Simulation summary

gas-phase ligand exchange Al(CH3CH(CH3)O)(CH3)2 + In(CH3)3 → Al(CH3)3 + In(CH3CH(CH3)O)(CH3)2 by collision-limit rate theory on CCSD(T)//ωB97X-D3(BJ) (remark: not checked against measurements; no saddle was found, and the real rate may be far lower) -> log10 of an upper bound on the high-pressure-limit rate coefficient in cm³ molecule⁻¹ s⁻¹ at 100 °C -20.6, log10 of an upper bound on the high-pressure-limit rate coefficient in cm³ molecule⁻¹ s⁻¹ at 200 °C -18.4, log10 of an upper bound on the high-pressure-limit rate coefficient in cm³ molecule⁻¹ s⁻¹ at 300 °C -17.0, log10 of an upper bound on the high-pressure-limit rate coefficient in cm³ molecule⁻¹ s⁻¹ at 400 °C -15.9
wurtzite AlN (space group P63mc), Ge on Al's site next to Si on Al's site, charge +1, spin 1/2, about Cs symmetry, nucleus: Al with 4 N at 1.88 to 1.90 Å, 6.21 Å from the atom with the most spin, mean of 2 alike by DD-PBE0 on HSE06 geometries (remark: this charge is never the stable one) -> ²⁷Al quadrupolar coupling constant 1.87 MHz, ∫(ρ↑ − ρ↓) dV over the atom's Voronoi cell 0.002 electrons
polar orthorhombic HfO2 (space group Pca2_1) with 9.38% of the cations replaced by Sc and 9.38% by V, stress-free, single Hf26Sc3V3O64 special quasirandom structure, collective polarization reversal through the nonpolar tetragonal intermediate by HSE06 on r²SCAN+rVV10 geometries (remark: not checked against measurements; the tetragonal structure is distorted) -> polarization switching barrier 49.0 meV per formula unit
reaction SiCl4* → SiCl3* + Cl* on Si-terminated PtSi(011) (axes b < a < c) precovered with 3.8 CH2CHCH2 per nm², slab area 1.58 × 10⁻¹⁴ cm² per cell by rev-vdW-DF2 (remark: the barrier may be too high, as the path starts above the reactants' lowest state; the barrier may be too low, as DFT didn't follow the whole path) -> transition-state Si–Cl bond length for the bond being broken 2.79 Å, absolute value of the transition-state imaginary frequency, frozen slab 25 cm^-1, Q_ads^TS (Bader, net) -0.82 e, zero-point vibrational energy correction to the forward reaction barrier -0.05 eV
(111) zinc selenide surface (space group #216), 19.6 Å slab cleaved between layers 2.45 Å apart to expose Zn and Se on opposite faces, positions optimized in the 1×1 cell, selenium lying 0.54 Å below the highest atom of the zinc face by DFT-r2SCAN (remark: may depend on the slab's thickness) -> out-of-plane displacement Δz from the bulk site (positive outward) 0.14 Å, displacement parallel to the surface from the ideal bulk site 0.00 Å, Bader effective charge Q -0.79 e, shortest Se-Zn interatomic distance 2.377 Å
Nb at the Σ5 (310)[001] symmetric tilt grain boundary in fcc Ir, one solute atom per 0.94 nm² by DFT-r2SCAN (remark: not checked against measurements) -> ΔE_seg,FS from substitutional bulk Ir, minimum-energy site on either fracture surface, negative if bound -0.30 eV
polar orthorhombic (Pca21) HfO2 with C on 1.56% of the anion sites and compensating vacancies on 1.56% of the O sites, mechanically free Hf32CO62 cell, single-domain switching by way of Pbcm, oxygen traversing the cation layers by DFT-r2SCAN (remark: the same calculation in r2SCAN+rVV10 missed its lab check; real films switch at far lower fields) -> Ec (intrinsic, max. path slope, forward) 19.6 MV/cm, Ec (intrinsic, max. path slope, backward) 19.6 MV/cm
β-Si3N4(0001) with 6.0 Cl and 6.0 NH per nm², etch step (*N)2SiCl2 + HCl(g) → (*N)SiCl3 + *NH (HCl breaking the Si-N back bond; once the site has reacted with 1 HCl; the site also has a dative bond to *NH2), 1.50 nm² cell by r²SCAN+rVV10 (remark: includes the relief of any strain from the step before; other bonds change too) -> change in zero-point energy from the separated reactants to the product 0.13 eV
gas-phase ligand exchange Ru(Me-amd)2(CO)2 + BCl3 → Ru(Me-amd)Cl(CO)2 + BCl2N(C(CH3)(NCH3))(CH3), Me-amd: N,N'-dimethylacetamidinate by PW6B95-D3(BJ)//ωB97X-D3(BJ) (ωB97X-V for some structures) (remark: not checked against measurements) -> H(products) − H(reactants) at 298 K -31.9 kJ/mol
the aqueous cleavage of the Sc-N bond of Sc(OH)2(H2O)-NHSc(OH)2(H2O) (a cluster model of ScN) by HCl, 3 further explicit waters, etchant at 1 mol/L, its parts already together, a path on which the metal first binds the new group by ωB97M-V/C-PCM//B3LYP-D4 (remark: this method missed its lab check; the change with temperature is unreliable; the metal has fewer neighbors than in many solids, so may react far more easily than its film; the metal may hold too few waters; ωB97M-V's barriers on metals are below measured ones; forms with a further bridge, which can be much lower, were left out) -> log10 of the Eyring rate constant per bond (s⁻¹) at 80 °C and 1 M preassociated etchant 1.2
amorphous In-Ga oxide (In:Ga = 1:2), O atom (bonded to 3 In; 3.63 Å from the defect) at interstitial H (charge -1; as a hydroxyl; nearest metals Ga at 2.5 Å, In at 2.7 Å, Ga at 3.1 Å, In at 3.2 Å and Ga at 3.2 Å) by HSE06 on r²SCAN geometries (remark: such values missed their lab check; a learned potential made the glass; the structure isn't a minimum in HSE06; metals trap two of the electrons, and in HSE06 such forms are almost never as stable as charge +1; includes a lasting rearrangement of the glass) -> ¹⁷O quadrupole coupling constant (C_Q) 4.89 MHz
monoclinic hafnium oxide (space group #14), substitutional Nb impurity at the Hf site next to interstitial O, charge-state-specific ground-state geometry by DFT-r2SCAN (remark: the supercell may bias an open shell's anisotropy; not checked against measurements) -> dE_f/dε_∥ ((001) biaxial strain, tension positive, charge state -2, EF = E_VBM) 43 meV/%, first derivative of the defect formation energy with respect to tensile strain, [100] uniaxial stress, q = -2, Fermi level pinned at the top of the valence band -8 meV/%